First-principles data

1. non-crystalline SiO2 carrying 4.1 OH per nm² of surface, C atom (in a molecule with no bond to the surface; bonded to 3 H and N; one of 4 alike) of intact adsorbed Zr(NEtMe)4, adsorbed at an areal density of 0.69/nm²: HSE06 ΔSCF on r²SCAN+rVV10 geometries (remark: its lab check passed, but had no case like this; one small patch, and a learned potential made the glass; the surface is metastable, as it has a lower form; at best metastable, as a reacted form is lower) C 1s XPS peak position on a binding-energy scale zeroed at the adsorbate-free surface's vacuum level and calibrated with one measured line 291.06 eV